At the BEEF-vdW level, LiPdTiTl (F-43m, #216) shows an elastic stiffness c44 of 63.23 GPa, a VRH Poisson's ratio of 0.325, a speed of sound (longitudinal, polycrystalline) of 3.975 km/s, a transverse acoustic velocity vT in polycrystalline form of 2.023 km/s and a Debye temperature derived from elastic moduli of 262.8 K.
At the SevenNet-l3i5 (machine-learned potential) level, LaSbO4 (I41/a) shows an elastic stiffness c44 of 26.51 GPa, a VRH Poisson's ratio of 0.399, a speed of sound (longitudinal, polycrystalline) of 4.855 km/s, a transverse acoustic velocity vT in polycrystalline form of 1.990 km/s and a Debye temperature derived from elastic moduli of 274.4 K.
According to PET-OMat-S (machine-learned potential), NiRu2 (P-3m1, #164) has an elastic stiffness c44 of 108.7 GPa, a VRH Poisson's ratio of 0.280, a speed of sound (longitudinal, polycrystalline) of 6.123 km/s, a transverse acoustic velocity vT in polycrystalline form of 3.384 km/s and a Debye temperature derived from elastic moduli of 477.4 K.
According to PET-OMat-S (machine-learned potential), InMg2NbRh4 (P4/mmm, #123) has an elastic stiffness c44 of 80.70 GPa, a VRH Poisson's ratio of 0.318, a speed of sound (longitudinal, polycrystalline) of 5.181 km/s, a transverse acoustic velocity vT in polycrystalline form of 2.677 km/s and a Debye temperature derived from elastic moduli of 355.4 K.
According to PET-OMAD-S (machine-learned potential), Al2As3In2P (P-4m2, #115) has an elastic stiffness c44 of 40.28 GPa, a VRH Poisson's ratio of 0.290, a Vickers hardness (empirical model) of 4.596 GPa, a speed of sound (longitudinal, polycrystalline) of 4.774 km/s, a transverse acoustic velocity vT in polycrystalline form of 2.595 km/s and a Debye temperature derived from elastic moduli of 295.7 K.
According to PET-OMat-S (machine-learned potential), Al4As3GaN2 (I-4m2, #119) has an elastic stiffness c44 of 72.07 GPa, a VRH Poisson's ratio of 0.266, a Vickers hardness (empirical model) of 7.913 GPa, a speed of sound (longitudinal, polycrystalline) of 6.308 km/s, a transverse acoustic velocity vT in polycrystalline form of 3.563 km/s and a Debye temperature derived from elastic moduli of 456.1 K.
At the SevenNet-0 (machine-learned potential) level, Ti5HfCN5 (P3m1) shows an elastic stiffness c44 of 176.6 GPa, a VRH Poisson's ratio of 0.296, a speed of sound (longitudinal, polycrystalline) of 8.139 km/s, a transverse acoustic velocity vT in polycrystalline form of 4.381 km/s and a Debye temperature derived from elastic moduli of 674.6 K.
According to SevenNet-0 (machine-learned potential), BiO6ScZn2 (R3, #146) has an elastic stiffness c44 of 41.71 GPa, a VRH Poisson's ratio of 0.352, a speed of sound (longitudinal, polycrystalline) of 5.690 km/s, a transverse acoustic velocity vT in polycrystalline form of 2.722 km/s and a Debye temperature derived from elastic moduli of 396.1 K.
According to DFT (PBEsol), CdHg3Se8Zn4 (P3m1, #156) has an elastic stiffness c44 of 17.07 GPa, a VRH Poisson's ratio of 0.347, a speed of sound (longitudinal, polycrystalline) of 3.531 km/s, a transverse acoustic velocity vT in polycrystalline form of 1.710 km/s and a Debye temperature derived from elastic moduli of 194.6 K.
According to MACE-MPA-0 (machine-learned potential), BaCaCu2Si2 (P-3m1, #164) has an elastic stiffness c44 of 28.56 GPa, a VRH Poisson's ratio of 0.268, a speed of sound (longitudinal, polycrystalline) of 4.356 km/s, a transverse acoustic velocity vT in polycrystalline form of 2.454 km/s and a Debye temperature derived from elastic moduli of 287.1 K.
According to vdW-DF3-opt1, BiLiO6Ti2 (P4mm, #99) (remark: doubtful: the cell is unstable against strain in DFT) has an elastic stiffness c44 of 1.61 GPa and a VRH Poisson's ratio of 0.390.
At the HSE06 hybrid DFT level, MgCrBr6 (R-3) shows an elastic stiffness c44 of -6.11 GPa and a largest local magnetic moment (spin contribution) of 3.010 Bohr magnetons.
At the PET-OMat-S (machine-learned potential) level, HfNiPd (I4mm, #107) shows an elastic stiffness c44 of 51.69 GPa and a VRH Poisson's ratio of 0.365.
At the MACE-MPA-0 (machine-learned potential) level, Cu5Sn2 (P4/mmm, #123) shows an elastic stiffness c44 of 40.98 GPa and a VRH Poisson's ratio of 0.381.
At the PET-OMat-S (machine-learned potential) level, CsAcSeTe (R3m) shows an elastic stiffness c44 of 13.71 GPa, a VRH Poisson's ratio of 0.261, a speed of sound (longitudinal, polycrystalline) of 2.804 km/s, a transverse acoustic velocity vT in polycrystalline form of 1.595 km/s and a Debye temperature derived from elastic moduli of 150.7 K.
According to PET-OMat-S (machine-learned potential), BeHg2Te4Zn (R3m, #160) has an elastic stiffness c44 of 16.74 GPa, a VRH Poisson's ratio of 0.305, a speed of sound (longitudinal, polycrystalline) of 3.102 km/s, a transverse acoustic velocity vT in polycrystalline form of 1.644 km/s and a Debye temperature derived from elastic moduli of 173.5 K.
At the HSE06 hybrid DFT level, Al5RhTi (P4/mmm, #123) shows an elastic stiffness c44 of 71.23 GPa, a VRH Poisson's ratio of 0.255, a speed of sound (longitudinal, polycrystalline) of 7.223 km/s, a transverse acoustic velocity vT in polycrystalline form of 4.140 km/s and a Debye temperature derived from elastic moduli of 544.3 K.
At the PET-OMAD-S (machine-learned potential) level, BaCuZn2 (R3m, #160) shows an elastic stiffness c44 of 6.42 GPa and a VRH Poisson's ratio of 0.339.
At the PET-OMAD-S (machine-learned potential) level, Hg2Se3TeZn2 (R3m, #160) shows an elastic stiffness c44 of 15.80 GPa, a VRH Poisson's ratio of 0.344, a speed of sound (longitudinal, polycrystalline) of 3.322 km/s, a transverse acoustic velocity vT in polycrystalline form of 1.621 km/s and a Debye temperature derived from elastic moduli of 180.8 K.
At the PET-OMAD-S (machine-learned potential) level, VPd2Au (P4/mmm) shows an elastic stiffness c44 of 77.15 GPa, a VRH Poisson's ratio of 0.348, a speed of sound (longitudinal, polycrystalline) of 4.624 km/s, a transverse acoustic velocity vT in polycrystalline form of 2.231 km/s and a Debye temperature derived from elastic moduli of 304.9 K.
According to DFT (PBEsol), GeIn2Te (I-42d, #122) has an elastic stiffness c44 of 25.01 GPa, a VRH Poisson's ratio of 0.302, a speed of sound (longitudinal, polycrystalline) of 3.485 km/s, a transverse acoustic velocity vT in polycrystalline form of 1.855 km/s and a Debye temperature derived from elastic moduli of 193.9 K.
At the PET-MAD-S 1.6 (machine-learned potential) level, BaCaLi2P2 (P-3m1, #164) shows an elastic stiffness c44 of 35.93 GPa, a VRH Poisson's ratio of 0.219, a speed of sound (longitudinal, polycrystalline) of 5.258 km/s, a transverse acoustic velocity vT in polycrystalline form of 3.155 km/s and a Debye temperature derived from elastic moduli of 370.4 K.
According to PET-OMat-S (machine-learned potential), GeSY2 (R-3m, #166) has an elastic stiffness c44 of 57.59 GPa, a VRH Poisson's ratio of 0.268, a speed of sound (longitudinal, polycrystalline) of 4.925 km/s, a transverse acoustic velocity vT in polycrystalline form of 2.774 km/s and a Debye temperature derived from elastic moduli of 320.6 K.
At the PET-MAD-S 1.6 (machine-learned potential) level, HfZr2C2 (R-3m) shows an elastic stiffness c44 of 60.45 GPa, a VRH Poisson's ratio of 0.206, a speed of sound (longitudinal, polycrystalline) of 5.400 km/s, a transverse acoustic velocity vT in polycrystalline form of 3.285 km/s and a Debye temperature derived from elastic moduli of 432.7 K.